Simulation summary

compound & system & method & minimum O-Cu distance between adsorbate O and surface Cu [Å] \\
\hline
OH adsorbed on the bare (110) facet of Cu & associative (non-dissociative) adsorption at 0.93 nm⁻² & RPBE & 1.98 \\